Computed values

| compound | symmetry | functional | heat of formation [eV atom⁻¹] |
|---|---|---|---|
| Pd4TiSc3 | P4/mmm, tetragonal | r2SCAN | -0.8 |
| ZnMg2Te3 | Cc, monoclinic | r²SCAN+rVV10 | -0.8 |
| sulvanite-type VCu3Te4 | - | r²SCAN+rVV10 | -0.3 |
| GaZn2LiS4 | I-42m, tetragonal | r2SCAN | -1.1 |
| LiAuS | Fddd | rev-vdW-DF2 | -0.8 |
| chalcopyrite MgGeAs2 | - | HSEsol | -0.3 |
| GaPr3Si3 | Imm2, orthorhombic | r2SCAN | -0.8 |
| CuCdGaS3 | Cm | HSE06 | -0.7 |
| AgAsS | Pnma | r2SCAN | -0.1 |
| wurtz-stannite HgAg2GeS4 | - | r2SCAN | -0.3 |
| Mg2GeSiN4 | Pc, monoclinic | r²SCAN+rVV10 | -1.1 |
| La3HgO | Imma | r²SCAN+rVV10 | -1.5 |